Simulation summary

formula; symmetry; system; theory; remark; result
trigonal Ru-Ni compound RuNi; P3m1, no. 156; -; GGA-PBEsol; -; mean density of states in a window of roughly ±0.2 eV centred on EF 1.320 states/eV per atom
Rh2PtSn; P4/mmm; neutral Sn vacancy, 32-atom cell, from the pure elements; r²SCAN; -; defect formation enthalpy ΔHf 3.48 eV
tetragonal Pd-Zn-In compound Pd2ZnIn; P4/mmm, no. 123; Si substituting for In (Si_In), site fraction 1/8; MACE-MPA-0 (machine-learned potential); -; energy of substitution 0.41 eV
orthorhombic Ti-Nb-Al compound Ti2NbAl3; Cmmm, no. 65; neutral Ti antisite on the Nb site (Ti_Nb), 36 atoms per supercell; GGA-PBEsol; -; mean density of states in a window of roughly ±0.4 eV centred on EF 0.735 states/eV per atom
(010) orthorhombic Mn-Al compound MnAl2 surface; Fddd, no. 70; 5.9 Å slab; PBEsol+DMFT; -; "maximum long-time d-shell magnetic moment in the paramagnetic phase 2.702 μ_B; largest instantaneous d-shell magnetic moment 3.016 μ_B"
Cd2HgO3; Imm2; -; r²SCAN; -; formation energy per atom -0.85 eV per atom
rhombohedral Be2Zn3Se5 (beryllium zinc selenide); R3m, no. 160; (11-20) surface plane, 5.8 Å slab; vdW-DF2; -; IP 6.13 eV
orthorhombic NbMoS2Se2; Imm2, no. 44; -; vdW-DF; -; mean density of states in a window of roughly ±0.4 eV centred on EF 0.379 states/eV per atom
monoclinic ordered Sn0.25Ge0.75S0.5Te0.5; Pm, no. 6; Sb substituting for Ge (Sb_Ge) (next to 1 S), site fraction 1/12; MS-PBEl; -; theoretical energy separation between the highest filled and lowest empty states 0.000 eV
monoclinic Rh-Cu compound Rh5Cu; C2/m, no. 12; -; r2SCAN+D3(BJ)-ATM; -; volume per atom 13.4 Å³ per atom
LuYO4 (lutetium yttrium oxide); -; (010) slab, thickness: approx. 7 Å, indexing: ordered cell; HSE06; -; theoretical bandgap 4.02 eV
orthorhombic ordered GeSe0.5Te0.5; Pmc21, no. 26; freestanding sheet, 1-layer-thick film; LDA; -; IP 4.61 eV
trigonal ordered Ta0.5Nb0.5WCo6; P3m1, no. 156; neutral Ta antisite on the Co site (Ta_Co) (next to 8 Co, 1 Nb and 3 W), 48-site supercell, all Δμ = 0 relative to the elemental phases; r2SCAN+rVV10; doubtful: it includes the strain energy of another functional's geometry; defect formation enthalpy ΔHf -0.10 eV
tetragonal Ca-In-Bi compound CaIn2Bi; P4/mmm, no. 123; neutral In antisite on the Bi site (In_Bi), 32 atoms per supercell; HSE06; -; mean density of states in a window of roughly ±0.4 eV centred on EF 0.392 states/eV per atom
tetragonal V-Co-Pt-Pd compound VCoPtPd; I-4m2, no. 119; -; vdW-DF-cx; doubtful; net magnetization 0.12 μB/atom
monoclinic Y5Ir2O12 (yttrium iridium oxide); C2/m, no. 12; -; GGA-PBEsol; -; "mean density of states in a window of roughly ±0.4 eV centred on EF 0.395 states/eV per atom; electron spin polarization in an energy window around EF -3.76 %; Hill shear modulus 67.12 GPa; E_Hill 176.8 GPa; largest local spin magnetic moment μ_spin 0.132 μ_B; Voigt-Reuss-Hill Poisson ratio ν_VRH 0.317"
In3AlGaPAs4; C2; -; GGA-PBEsol; doubtful: the gap is so narrow that the bands may be inverted; mh* (harmonic average over directions) 0.058 m0
monoclinic Zr3Cr2N5 (zirconium chromium nitride); C2/m, no. 12; -; PBEsol+DMFT; -; "maximum long-time d-shell magnetic moment in the paramagnetic phase 1.948 μ_B; largest instantaneous d-shell magnetic moment 2.477 μ_B"
triclinic Li6Nb2O7 (lithium niobium oxide); P-1, no. 2; P substituting for O (P_O) (site 3 of 4), doped with 3.57% phosphorus; GGA-PBEsol; -; "theoretical max. energy gap near EF 0.943 eV; theoretical energy separation between the highest filled and lowest empty states 0.000 eV"
hexagonal Hf3Zr3GaSb2 (hafnium zirconium gallium antimonide); P-62m, no. 189; -; r²SCAN; -; volume per atom 21.5 Å³ per atom
(110) monoclinic Mg-Ag-In compound MgAg8In2 surface; C2/m, no. 12; 8.1 Å slab; MS-PBEl; doubtful: it includes the strain energy of another functional's geometry; E_surf 0.93 J/m^2
(100) tetragonal HfGeTe surface; P4/nmm, no. 129; 3.8 Å slab; SOGGA; doubtful; WF 4.33 eV
(100) tetragonal Cs2RhF4Cl2 surface; I4/mmm, no. 139; 6.9 Å slab; WC; -; largest local spin magnetic moment μ_spin 0.671 μ_B
Pd4Au4Bi; C2/m; -; HSE06; -; theoretical bandgap 0.00 eV